| Crystal | System | Method | Remark | Result |
|---|---|---|---|---|
| amorphous HfO2 | reaction Hf-O + H2 → Hf-H + H-O of one molecule with one Hf-O bond, at one 1.92 Å bond picked for a low transition state, with the attacked Hf bonded to 7 O, and the leaving O to 2 Hf at an angle of 113° to the bond | r²SCAN+rVV10 | this method missed its lab check on reaction energies; a learned potential made the glass; other bonds change too; the search is unsure in glasses with a metal; the attacked bond doesn't fully break | free energy of reaction (each gas at 1 bar, 25 °C) 0.82 eV; free energy of reaction (each gas at 1 bar, 400 °C) 1.31 eV; free energy of reaction (each gas at 1 bar, 900 °C) 1.98 eV |
| hydrogenated amorphous silicon carbonitride (a-SiCN:H, 39 at.% H, Si₃₆N₂₂C₂₈H₅₄ cell) | reaction Si-C + H2O → Si-OH + H-C of one molecule with one Si-C bond, a single typical 1.89 Å bond between the attacked Si (bound to 3 N, 1 C) and the leaving C (bound to 2 H, 2 Si, angles to the bond 107°, 110°, 115°) | r²SCAN+rVV10 | this method missed its lab check on reaction energies; the glass is a bond-switching model | free energy of reaction (each gas at 1 bar, 25 °C) 0.72 eV; free energy of reaction (each gas at 1 bar, 400 °C) 1.34 eV; free energy of reaction (each gas at 1 bar, 900 °C) 2.13 eV |
| low-k organosilicate glass (SiCOH) with a 1:3 CH3:Si ratio (Si₃₀C₁₀O₅₅H₃₀ supercell) | reaction Si-O + NH3 → Si-NH2 + H-O of one molecule with one Si-O bond, at a typical Si–O–Si linkage of 153°, breaking bond 1.6 Å, target Si bonded to 4 O, leaving O to 2 Si | r²SCAN+rVV10 | this method missed its lab check on reaction energies; the glass is a bond-switching model | free energy of reaction (each gas at 1 bar, 25 °C) 1.56 eV; free energy of reaction (each gas at 1 bar, 400 °C) 2.21 eV; free energy of reaction (each gas at 1 bar, 900 °C) 3.02 eV |
| Zr₂Al₂O₇ in non-crystalline form | reaction Al-O + H2O → Al-OH + H-O of one molecule with one Al-O bond, reaction at Al in 5-fold O coordination, cleaving a representative 1.81 Å bond to O that is linked to 1 Al and 2 Zr at 112° and 133° to the cleaved bond | r²SCAN+rVV10 | this method missed its lab check on reaction energies; a learned potential made the glass; other bonds change too; the search is unsure in glasses with a metal; the attacked bond doesn't fully break | free energy of reaction (each gas at 1 bar, 25 °C) 1.27 eV; free energy of reaction (each gas at 1 bar, 400 °C) 1.95 eV; free energy of reaction (each gas at 1 bar, 900 °C) 2.83 eV |
| hydrogenated amorphous silicon carbide (SiC:H) with 42% H (modelled as Si40C44H60) | reaction Si-Si + NH3 → Si-NH2 + H-Si of one molecule with one Si-Si bond, at one 2.33 Å bond picked as typical, with the attacked Si bonded to 1 H, 1 C and 2 Si, and the leaving Si to 3 C and 1 Si at angles of 99°, 103° and 114° to the bond | r²SCAN+rVV10 | this method missed its lab check on reaction energies; the glass is a bond-switching model; other bonds change too | free energy of reaction (each gas at 1 bar, 25 °C) 1.99 eV; free energy of reaction (each gas at 1 bar, 400 °C) 2.60 eV; free energy of reaction (each gas at 1 bar, 900 °C) 3.37 eV |
| organosilicate glass (SiCOH) with one methyl group to each Si (modelled as Si22C22O33H66) | reaction Si-O + H2 → Si-H + H-O of one molecule with one Si-O bond, at one 1.63 Å bond picked for a low product, with the attacked Si bonded to 3 O and 1 C, and the leaving O to 2 Si at an angle of 135° to the bond | r²SCAN+rVV10 | this method missed its lab check on reaction energies; the glass is a bond-switching model | free energy of reaction (each gas at 1 bar, 25 °C) 1.35 eV; free energy of reaction (each gas at 1 bar, 400 °C) 1.82 eV; free energy of reaction (each gas at 1 bar, 900 °C) 2.45 eV |
| BPSG with an atomic ratio B:P:Si = 3:2:14 (modeled as Si₂₈B₆P₄O₇₅) | reaction Si-O + H2O → Si-OH + H-O of one molecule with one Si-O bond, for one 1.62 Å Si–O bond chosen for its low-energy transition state, attacked Si coordinated by 4 O, leaving O by 2 Si, Si–O–Si angle 133° | r²SCAN+rVV10 | this method missed its lab check on reaction energies; the glass is a bond-switching model | free energy of reaction (each gas at 1 bar, 25 °C) -0.03 eV; free energy of reaction (each gas at 1 bar, 400 °C) 0.59 eV; free energy of reaction (each gas at 1 bar, 900 °C) 1.37 eV |
| Si₂₇C₁₈O₄₅H₅₄ model of organosilicate glass (SiCOH) with a methyl-to-silicon ratio of 2:3 | reaction Si-O + HF → Si-F + H-O of one molecule with one Si-O bond, at a typical Si–O–Si linkage of 145°, breaking bond 1.61 Å, target Si bonded to 4 O, leaving O to 2 Si | r²SCAN+rVV10 | this method missed its lab check on reaction energies; the glass is a bond-switching model | free energy of reaction (each gas at 1 bar, 25 °C) 0.10 eV; free energy of reaction (each gas at 1 bar, 400 °C) 0.65 eV; free energy of reaction (each gas at 1 bar, 900 °C) 1.36 eV |
| hydrogenated amorphous silicon carbonitride (SiCN:H) with 21% H (modelled as Si46N32C26H28) | reaction Si-C + H2O → Si-OH + H-C of one molecule with one Si-C bond, at one 1.91 Å bond picked for a low product, with the attacked Si bonded to 2 N and 2 C, and the leaving C to 1 H and 3 Si at angles of 84°, 114° and 122° to the bond | r²SCAN+rVV10 | this method missed its lab check on reaction energies; the glass is a bond-switching model; this glass's gap and easiest reactions may be those of defects | free energy of reaction (each gas at 1 bar, 25 °C) -1.24 eV; free energy of reaction (each gas at 1 bar, 400 °C) -0.58 eV; free energy of reaction (each gas at 1 bar, 900 °C) 0.27 eV |
| SrTiO₃ in non-crystalline form | reaction Ti-O + H2O → Ti-OH + H-O of one molecule with one Ti-O bond, at one 1.8 Å bond chosen for a low-energy saddle point, where the Ti under attack has 5 O neighbours and the leaving O has 1 Ti and 3 Sr, its other bonds lying at 100°, 100° and 106° to this one | r²SCAN+rVV10 | this method missed its lab check on reaction energies; a learned potential made the glass; other bonds change too; the search is unsure in glasses with a metal; the attacked bond doesn't fully break | free energy of reaction (each gas at 1 bar, 25 °C) -0.25 eV; free energy of reaction (each gas at 1 bar, 400 °C) 0.38 eV; free energy of reaction (each gas at 1 bar, 900 °C) 1.18 eV |
| a-SiN:H with 20 at.% H (Si₄₄N₆₂H₂₆ model) | reaction Si-N + H2S → Si-SH + H-N of one molecule with one Si-N bond, at one 1.79 Å bond picked for a low transition state, with the attacked Si bonded to 1 H and 3 N, and the leaving N to 1 H and 2 Si at angles of 119° and 126° to the bond | r²SCAN+rVV10 | this method missed its lab check on reaction energies; the glass is a bond-switching model; includes a lasting rearrangement of the glass | free energy of reaction (each gas at 1 bar, 25 °C) 0.21 eV; free energy of reaction (each gas at 1 bar, 400 °C) 0.83 eV; free energy of reaction (each gas at 1 bar, 900 °C) 1.62 eV |
| Si₂N₂O in non-crystalline form | reaction Si-N + HF → Si-F + H-N of one molecule with one Si-N bond, one site selected as typical, initial bond length 1.75 Å, attacked Si linked to 1 O and 3 N, leaving-group N to 3 Si at 87° and 134° to the bond being broken | r²SCAN+rVV10 | this method missed its lab check on reaction energies; a learned potential made the glass; other bonds change too | free energy of reaction (each gas at 1 bar, 25 °C) 1.06 eV; free energy of reaction (each gas at 1 bar, 400 °C) 1.65 eV; free energy of reaction (each gas at 1 bar, 900 °C) 2.41 eV |
| amorphous SiBCN with 8% H (modelled as Si28B24N54C8H10) | reaction Si-C + NH3 → Si-NH2 + H-C of one molecule with one Si-C bond, at one 1.81 Å bond picked as typical, with the attacked Si bonded to 2 N and 2 C, and the leaving C to 2 B and 2 Si at angles of 81°, 104° and 132° to the bond | r²SCAN+rVV10 | this method missed its lab check on reaction energies; the glass is a bond-switching model; other bonds change too; this glass's gap and easiest reactions may be those of defects; the attacked bond doesn't fully break | free energy of reaction (each gas at 1 bar, 25 °C) 3.44 eV; free energy of reaction (each gas at 1 bar, 400 °C) 4.06 eV; free energy of reaction (each gas at 1 bar, 900 °C) 4.85 eV |
| Si₄₂C₁₀O₆₄ model of amorphous silicon oxycarbide containing 9 at.% carbon and no hydrogen | reaction Si-O + HF → Si-F + H-O of one molecule with one Si-O bond, for one 1.7 Å Si–O bond selected for low transition-state energy, attacked Si coordinated by 3 O and 1 C, leaving O by 2 Si, Si–O–Si angle 125° | r²SCAN+rVV10 | this method missed its lab check on reaction energies; the glass is a bond-switching model | free energy of reaction (each gas at 1 bar, 25 °C) -1.35 eV; free energy of reaction (each gas at 1 bar, 400 °C) -0.80 eV; free energy of reaction (each gas at 1 bar, 900 °C) -0.09 eV |
| SiO₂ in non-crystalline form | reaction Si-O + H2 → Si-H + H-O of one molecule with one Si-O bond, for one 1.62 Å Si–O bond chosen for its low-energy transition state, attacked Si coordinated by 4 O, leaving O by 2 Si, Si–O–Si angle 132° | r²SCAN+rVV10 | this method missed its lab check on reaction energies; a learned potential made the glass | free energy of reaction (each gas at 1 bar, 25 °C) 1.01 eV; free energy of reaction (each gas at 1 bar, 400 °C) 1.48 eV; free energy of reaction (each gas at 1 bar, 900 °C) 2.11 eV |
| fluorosilicate glass (SiOF) with 7 atomic percent fluorine (model composition Si₃₆F₈O₆₈) | reaction Si-F + HF → Si-F + HF of one molecule with one Si-F bond, one 1.58 Å bond sampled as typical, leaving F initially bonded to 1 Si, attacked Si lying 1.58 Å from its F neighbour and 1.60, 1.60 and 1.61 Å from its three O neighbours | r²SCAN+rVV10 | this method missed its lab check on reaction energies; the glass is a bond-switching model; an exchange, so it measures only a rearrangement of the glass | free energy of reaction (each gas at 1 bar, with the by-product removed to the gas, 25 °C) 0.00 eV; free energy of reaction (each gas at 1 bar, with the by-product removed to the gas, 400 °C) 0.00 eV; free energy of reaction (each gas at 1 bar, with the by-product removed to the gas, 900 °C) 0.00 eV |
| phosphosilicate glass with one P to eight Si (modelled as Si32P4O74) | reaction Si-O + HCl → Si-Cl + H-O of one molecule with one Si-O bond, at one 1.63 Å bond picked for a low transition state, with the attacked Si bonded to 4 O, and the leaving O to 2 Si at an angle of 127° to the bond | r²SCAN+rVV10 | this method missed its lab check on reaction energies; the glass is a bond-switching model | free energy of reaction (each gas at 1 bar, 25 °C) 0.74 eV; free energy of reaction (each gas at 1 bar, 400 °C) 1.30 eV; free energy of reaction (each gas at 1 bar, 900 °C) 2.00 eV |